First-principles data

crystal & symmetry & case & functional & remark & result \\
\hline
AlB2-type ZrB$_2$ & P6/mmm & (10$\bar{1}$0)-plane biaxial strain: -1% & DFT (PBEsol) & - & λ$_{ep}$ 0.112; mean free path l$_e$ of conduction electrons at room temperature 53.85 nm \\
2H-SiC & P6$_3$mc & (0001)-plane biaxial strain: +1.5% & GFN1-xTB (tight binding) & - & total energy per atom referenced to zero strain 7.572 meV/atom; mean in-plane normal stress in the tension-positive convention 6.970 GPa \\
tetragonal YTiGa & P4/nmm & - & DFT (r2SCAN) & without LO-TO splitting & ω$_{max}$(Γ) 251 1/cm \\
TiMoN & R3m & - & DFT (r2SCAN) & - & bulk elastic modulus 246 GPa \\
CaPd2P2 & Fmmm & - & LAK & - & N(E) within ~0.4 eV of E$_F$ 0.351 states/eV per atom \\
B2 CoAl & Pm-3m & - & DFT (LDA) & - & atomic volume 10.8 A^3/atom \\
rhombohedral AlBNAs & R3m & (0001)-plane biaxial strain: -3% & HSE06+D3(BJ) & - & computed smallest direct gap 1.314 eV \\
Nowotny–Juza LiZnP & - & -2.25% strain along [111], no Poisson relaxation & r2SCAN+rVV10 & - & total energy per atom referenced to zero strain 3.976 meV/atom; uniaxial normal stress (compression negative) -3.708 GPa \\